| Compound | System | Functional | Remark | VBM depth below vacuum [eV] |
|---|---|---|---|---|
| Ga4Se3S | atomically thin sheet, both in-plane lattice constants changed by -1% | PBEsol | - | 6.02 |
| CoNiBr4 | sheet, +0.75% biaxial strain in its plane | PBE | - | 6.10 |
| Mo2SSe3 | atomically thin sheet, both in-plane lattice constants changed by -1.5% | PBEsol | doubtful | 5.59 |
| InBiS3 | atomically thin sheet | HSE03 | - | 6.44 |
| SnTiHf2S8 | atomically thin sheet, uniaxial strain of +1.5% in the sheet plane, transverse to the shortest primitive vector, no Poisson relaxation | HSEsol | doubtful: the step to a band edge, which was taken from another method's bands, may not hold here | 6.97 |
| Sn3CaO4 | atomically thin sheet | HSE06@PBE | doubtful | 5.77 |
| MoWSe4 | atomically thin sheet | HSE06 | doubtful: the k-points may have missed a band edge, or a crossing of bands | 5.39 |
| ZrS2 | atomically thin sheet | rSCAN | - | 6.85 |
| BiSbTe3 | atomically thin sheet | HSE06@PBE | - | 5.32 |
| HfNI | atomically thin sheet, both in-plane lattice constants changed by -2% | PBEsol | - | 4.72 |
| GaSe | sheet, +0.75% biaxial strain in its plane | PBEsol+D3 | - | 5.84 |
| Mo2Te3S | sheet | r²SCAN+SOC | doubtful | 4.79 |
| GaN | atomically thin sheet | r2SCAN | - | 5.53 |
| MoS2 | sheet | PBE | - | 5.95 |
| FePTe3 | atomically thin sheet, uniaxially strained in-plane by +4%, normal to a shortest lattice vector | PBEsol | - | 4.77 |
| WS2 | sheet, +1.5% biaxial strain in its plane | LDA | - | 5.96 |
| Mo2WS6 | atomically thin sheet, both in-plane lattice constants changed by +1.6% | PBEsol | - | 5.86 |
| Sb4S3Te3 | sheet, +2% biaxial strain in its plane | PBE | doubtful | 6.01 |
| Ge2SeTe | sheet, +1% biaxial strain in its plane | LDA | - | 4.65 |
| GaS | atomically thin sheet | LDA | - | 6.31 |
| Ga2TeSe | atomically thin sheet, uniaxially strained by +2% along a shortest lattice vector, transverse dimensions unchanged | PBE | doubtful | 5.64 |
| Bi2Sb4Se6Te3 | sheet, -1.2% biaxial strain in its plane | HSE06@PBE | - | 5.79 |
| GaIn3Te4 | atomically thin sheet, both in-plane lattice constants changed by +4.5% | HSE06@PBE | doubtful | 5.51 |
| InS | atomically thin sheet, uniaxial strain εxx = -1.2%, x ∥ shortest lattice vector | PBE+D3(BJ)+SOC | - | 6.33 |
| Sn2SO | atomically thin sheet, both in-plane lattice constants changed by +1% | HSE06@PBE | doubtful | 5.47 |
| GaInSe2 | atomically thin sheet | LDA | doubtful | 6.22 |
| GeSb2Se2Te2 | sheet, +1% uniaxial strain in its plane, at right angles to a shortest lattice vector | rVV10 | doubtful | 4.56 |
| GdYBr6 | sheet | HSE06 | - | 8.42 |
| CuAuO4Br2 | atomically thin sheet | r2SCAN | - | 6.85 |
| BiGe2SbS5 | atomically thin sheet, both in-plane lattice constants changed by +0.75% | PW91 | doubtful | 5.55 |
| NiIBr | atomically thin sheet, both in-plane lattice constants changed by +4% | PBEsol | doubtful | 5.28 |
| ZnCl2 | atomically thin sheet, both in-plane lattice constants changed by -2% | HSE06@PBE | - | 8.83 |